First-principles data

Within r²SCAN+rVV10, the ligand transfer O* + CF4 → O-CF3* + F*, which hands F to a top Si atom (originally bonded to 4 O) on amorphous SiO2 with 1.4 free OH per nm² (1.45 nm² cell) (remark: one patch of a glass that a learned potential made; the site is in a strained three-membered ring; the surface is metastable, as it has a lower form) is found to have a zero-point correction to the activation barrier from the adsorbed state of -0.01 eV, a ZPE correction to the transition-state energy (vs. separated reactants) of 0.02 eV, a ΔZPE_ads (before reaction) of 0.03 eV and a ZPE correction to the reaction energy (separated reactants → product) of 0.04 eV.